DFT results

When an adsorbed iridium cluster of 6 atoms on clean α-MoO3(010) (most stable configuration found, no reaction with the surface) is calculated with rev-vdW-DF2 (remark: the same calculation in r2SCAN+rVV10 missed its lab check; includes a change of depth between the clusters), the energy to split into supported clusters of 3 and 3 atoms is 1.98 eV.